Calculated properties

Crystal & Symmetry & System & experimental value & Theory & Theoretical smallest direct gap [eV] \\
\hline
CaMg₂As₂ & P3̄m1, trigonal & - & - & r²SCAN & 2.333 \\
cubic indium phosphide & F4̄3m, cubic & 8 GPa & InP (sphalerite, F-43m) at ambient pressure: band gap 1.35 eV (at Γ) & HSE & 2.063 \\